Crystal, Symmetry, System, experiment, Functional, Remark, Result
ordered Sn₀.₅Ge₀.₂₅Si₀.₂₅(001) slab, "C2/m, no. 12", 7.5 Å thick hydrogen-passivated film, -, GGA-PBE, -, nucleus-to-nucleus film thickness excluding hydrogen atoms 5.700 Å; minimum interatomic distance excluding H atoms 2.469 Å
Ca₂CuO₃(010) slab, "Immm, no. 71", 7.6 Å thick film, -, GGA-PBEsol, -, surface energy 1.16 J/m²
InAlGa₂O₆, "R3, no. 146", -, -, PW91, -, volume 10.4 Å^3/atom
In₆AlGaN₈, "Cm, no. 8", -, -, MS2, doubtful: it includes the strain energy of another functional's geometry, mixing enthalpy with respect to Cm In₃GaN₄ and Cm In₃AlN₄ 0.606 meV per atom
Co, -, "(0001) surface slab, thickness ≈ 8 Å", -, GGA-PBEsol, -, density of electronic states g(E) within roughly 0.2 eV on either side of the Fermi level 0.819 states/eV per atom; spin polarisation near the Fermi level -62.87 %; maximum spin magnetic moment on a single atom 1.690 μ_B
Al₄SiO₈(001) slab, "C2/m, no. 12", 22.3 Å thick film, -, GGA-PBE, -, VBM depth below vacuum 6.50 eV
GaAl₅N₆, "Cm, no. 8", "O-for-N substitution (site 2 of 6), 1 in every 18 substituted", -, r2SCAN+D3(BJ)-ATM, doubtful: it includes the strain energy of another functional's geometry, substitutional energy 0.05 eV
HfZr2TiO8, I-4, -, -, GGA-PBEsol, doubtful: the cell and its end members may not have kept one structure, mixing enthalpy with respect to I-42m HfZr₃O₈ and I-42m HfTi₃O₈ -20.48 meV per atom
Al₂InGaTe₃Se, "Immm, no. 71", -, -, r2SCAN meta-GGA, doubtful: the cell and its end members may not have kept one structure, mixing enthalpy with respect to Immm In₃GaTe₃Se and Immm Al₃GaTe₃Se 19.64 meV per atom
HfZrTi₂O₈, "C222, no. 21", -, -, GGA-PBE, -, ρ 5.238 g/cc; average distance from each atom to its closest neighbor 1.998 Å; cell parameter a 5.537 Å; unit-cell parameter b 10.21 Å; lattice parameter c 5.537 Å; mean interatomic distance between hafnium and its 6 nearest neighbouring atoms 2.073 Å
AuCu3-type ScIn₃(111) slab, -, 5.1 Å thick film, -, r2SCAN meta-GGA, doubtful: it includes the strain energy of another functional's geometry, surface energy 0.74 J/m²
ordered TiGe₀.₅Si₁.₅(100) slab, "C2, no. 5", 6.4 Å thick film, -, GGA-PBE, -, density of electronic states g(E) within roughly 0.2 eV on either side of the Fermi level 0.660 states/eV per atom
MnBi₂Se₂Te₂, "R-3m, no. 166", "free-standing 2D crystal, 1-layer slab", -, PBE+D3(BJ), -, VBM depth below vacuum 4.67 eV
FePtPd₂Ni₄, "Pmm2, no. 25", "neutral Ni-site vacancy (site 4 of 4), in-plane biaxial strain of -0.5%, (010)-oriented ({100} in the tetragonal setting), supercell size 32 atoms, elemental reference states", -, GGA-PBEsol, -, energy of formation 1.57 eV
AgAl₆, "C2/m, no. 12", "neutral Al-site vacancy (next to 3 Ag and 9 Al), calculated in a cell of 28 atoms", -, GGA-PBEsol, -, average outward movement of the atoms coordinating the defect site -0.056 Å; largest displacement magnitude among host-lattice atoms 0.107 Å
HfO2, P42/nmc, "(100) surface, 8.9 Å film", "bulk HfO2 (monoclinic, P21/c): band gap 5.7 eV", GGA-PBEsol, -, computed E_g 3.27 eV